Calculated properties

VTa2NbO8 (space group Cmm2) | PBE | V/N 11.7 Å3/atom
ordered Mg0.75Zn0.25S (space group P4/mmm), (110) facet, film 7.6 angstroms in thickness | LDA | CBM depth below vacuum 4.18 eV
ThMn2Ge2 (space group I4/mmm), (100) facet, film 6.0 angstroms in thickness | SevenNet-l3i5 (machine-learned potential) | surface energy 1.46 J/m²
ordered VSe0.5Te1.5 (space group P3m1), neutral Va_{Te} (site 3 of 3), supercell size: 24 atoms | PBE+D3(BJ) | DOS near EF (about ±0.4 eV) 0.638 states/eV per atom | near-EF spin polarization -7.64 % | total spin moment per cell 3.537 μB | highest spin magnetic moment among all atomic sites 0.873 μB
CaCl2 (space group Fm-3m), neutral V_{Ca}, 24-atom host supercell, Cl-rich regime | MACE-MPA-0+D3(BJ) (machine-learned potential) | formation energy 0.81 eV
Mg3F2Br4 (space group I4/mmm), (100) facet, film 3.9 angstroms in thickness | PBE | ionization energy 6.76 eV
Sc2ZrAs2Se2 (space group Pmmm), S_{Se} (next to 2 Sc and 2 Zr), 1-in-8 replacement | LDA | substitution energy E_sub -0.53 eV
ReAg2Cl6 (space group R-3), two-dimensional structure, 1-layer slab | PBE | net spin moment 0.33 μ_B/atom
ordered MoS1.5Se0.5 (space group P3m1), As_{S} (site 3 of 3), 1-in-12 replacement | PBE+D3(BJ) | lattice parameter along the a axis 3.197 Å | c 12.03 Å | average distance from the impurity site to the 3 nearest atoms 2.529 Å | change in cell volume per atom -0.429 %
L12 MnNi3 | PBE | net spin moment 1.20 μ_B/atom; vs experiment: saturation moment per atom = 1.015 μB (ordered, annealed 3 weeks at 470 C, extrapolated to infinite field and 0 K, specific magnetization)
GeSi5 (space group I-4m2), (100) facet, 3.9 Å slab, dangling bonds saturated with H | HSE06@PBE | calculated smallest direct gap 2.887 eV
V (space group Im-3m), (110) facet, film 6.4 angstroms in thickness | PBE | DOS near EF (about ±0.2 eV) 1.690 states/eV per atom
HfNiSi4 (space group R-3m), (11-20) surface, 3.7 Å film | PBEsol | surface energy 1.64 J/m²
wurtzite ZnS (space group P63mc), (11-20) surface, 7.7 Å film | HSE06@PBE | CBM depth below vacuum 3.31 eV; vs experiment: ZnS (zincblende, F-43m): electron affinity = 3.9 eV
ordered PbHf0.5Zr0.5O3 (space group R3m), neutral V_{Pb} (site 1 of 2), 30-atom host supercell, chemical potentials taken from the elemental phases | revPBE (remark: doubtful: it includes the strain energy of another functional's geometry) | formation energy 4.29 eV
B1 AgCl, (001) facet, film 13.6 angstroms in thickness | HSE06@PBE | CBM depth below vacuum 4.14 eV; vs experiment: AgCl (Fm-3m): electron affinity = 3 eV
Al5GaSb2As4 (space group P3m1) | PBEsol (remark: doubtful: the cell and its end members may not have kept one structure) | ΔH_mix relative to Ga3SbAs2 (P3m1) and Al3SbAs2 (P3m1) 8.869 meV per atom
Sb4Te3Se3 (space group Cm), (010) surface, 6.2 Å film | LDA | ⟨dNN⟩ 2.688 Å | slab thickness between the outermost nuclei 5.825 Å | smallest interatomic separation 2.500 Å
ordered Zr0.5Ti0.5N (space group P3m1), neutral V_{Zr}, 36-atom host supercell, chemical potentials taken from the elemental phases | PET-OMat-S (machine-learned potential) | formation energy 3.59 eV
TaC (space group F-43m), (110) facet, film 8.5 angstroms in thickness | PBEsol | work function Φ 4.21 eV; vs experiment: TaC (Fm-3m): work function = 3.8 eV
BaLaAlO4 (space group I4mm), neutral V_{Al}, supercell size: 35 atoms | PBEsol | total spin moment per cell 3 μB | highest spin magnetic moment among all atomic sites 0.392 μB
NaCl-type InSe, (110) facet, film 4.2 angstroms in thickness | LDA (remark: doubtful: it includes the strain energy of another functional's geometry) | surface energy 0.46 J/m²
Sn2SeTe (space group R-3m), neutral Sn vacancy, 28-atom cell | PBE | calculated occupied-unoccupied gap 0.000 eV
zinc-blende GaAs (space group F-43m), (110) surface, 6.0 Å film | revTPSS (remark: doubtful: it includes the strain energy of another functional's geometry) | surface energy 0.65 J/m²; vs experiment: surface energy = 0.86 J/m² (zinc-blende, (110) face)
CaMg2Sb2 (space group P-3m1), (0001) facet, film 14.9 angstroms in thickness | PBE (remark: doubtful: it includes the strain energy of another functional's geometry) | surface energy 0.60 J/m²
ordered Ge0.5Sn0.5O2 (space group Cmmm) | PBEsol | lattice parameter along the a axis 6.449 Å | length of lattice vector b 6.561 Å | c 3.061 Å
Hf3ZrO8 (space group Pmm2), neutral O vacancy (site 5 of 6), 24-atom cell | PBE | maximum host-atom displacement Δr_max 0.112 Å
GaAlAsSb (space group Pmm2) | GW (G0W0 from PBE) | calculated VBM–CBM gap 0.77 eV
SrAlSi (space group P-6m2), neutral Sr vacancy, 24-atom cell | r2SCAN | DOS near EF (about ±0.4 eV) 0.331 states/eV per atom
Al4P2S3 (space group P-6m2) | PBE | DOS near EF (about ±0.2 eV) 0.196 states/eV per atom | modulus of rigidity (Hill average) 22.49 GPa | E_VRH 61.70 GPa | C11 156.2 GPa | C12 81.09 GPa | C13 35.33 GPa
ZrTa (space group Cmmm) | PBEsol | lattice parameter along the a axis 3.370 Å | length of lattice vector b 4.727 Å | c 4.880 Å | crystallographic density Dx 11.63 g/cm3 | ⟨dNN⟩ 2.903 Å | smallest interatomic separation 2.903 Å
InAsS4 (space group P2/m), two-dimensional structure, 1-layer slab | PBE+D3(BJ) | ⟨dNN⟩ 2.448 Å | vertical distance between the top and bottom atoms 2.918 Å | lattice parameter along the a axis 3.491 Å | length of lattice vector b 6.261 Å